DFT results

## EuI2 [Pnma]
r²SCAN+U, with Eu²⁺ and U = 5 eV results
energy position of the first unoccupied 4f state from r²SCAN+U: 10.0 eV
energy position of the topmost occupied 4f state from r²SCAN+U: -0.3 eV

## Eu2YTaO6 [R-3]
r²SCAN+U, with Eu²⁺ and U = 5 eV results
energy position of the first unoccupied 4f state from r²SCAN+U: 12.9 eV
energy position of the topmost occupied 4f state from r²SCAN+U: 2.1 eV

## EuB2O3F2 [P63cm]
r²SCAN+U, with Eu²⁺ and U = 5 eV results
energy position of the first unoccupied 4f state from r²SCAN+U: 13.6 eV
energy position of the topmost occupied 4f state from r²SCAN+U: 2.7 eV

## EuAlH5 [Immm]
r²SCAN+U, with Eu²⁺ and U = 5 eV results
energy position of the first unoccupied 4f state from r²SCAN+U: 9.0 eV
energy position of the topmost occupied 4f state from r²SCAN+U: -1.3 eV

## EuY2O4 [Fd-3m]
r²SCAN+U, with Eu²⁺ and U = 5 eV results
energy position of the first unoccupied 4f state from r²SCAN+U: 12.9 eV
energy position of the topmost occupied 4f state from r²SCAN+U: 2.3 eV

## EuYBrF4 [I4/mmm]
r²SCAN+U, with Eu²⁺ and U = 5 eV results
energy position of the first unoccupied 4f state from r²SCAN+U: 12.7 eV
energy position of the topmost occupied 4f state from r²SCAN+U: 2.1 eV

## EuSO3 [P21/m]
r²SCAN+U, with Eu²⁺ and U = 5 eV results
energy position of the first unoccupied 4f state from r²SCAN+U: 12.4 eV
energy position of the topmost occupied 4f state from r²SCAN+U: 1.7 eV

## Eu2PO3N [P-3m1]
r²SCAN+U, with Eu²⁺ and U = 5 eV results
energy position of the first unoccupied 4f state from r²SCAN+U: 9.6 eV
energy position of the topmost occupied 4f state from r²SCAN+U: -0.5 eV